| compound | system | theory | remark | net s spin on the atom (in its PAW sphere) [electrons] | net p spin on the atom (in its PAW sphere) [electrons] | net d spin on the atom (in its PAW sphere) [electrons] |
|---|---|---|---|---|---|---|
| InGaZnO4 with an amorphous structure | In atom (neighbours O at 2.08, 2.28, 2.31, 2.38 and 2.47 Å; nearest metal Zn at 2.92 Å; 2.24 Å from the defect) with the most spin in its sphere at an O vacancy holding two H (charge +1; as one H on metal and a hydroxyl; the missing O was bonded to 1 In and 2 Ga; nearest metals Ga at 2.0 Å, Ga at 2.2 Å, In at 2.3 Å, Zn at 2.9 Å and Zn at 3.0 Å) | r2SCAN | a learned potential made the glass; it may ionize in a larger cell; this form is never the stable one in HSE06 | 0.181 | 0.058 | -0.001 |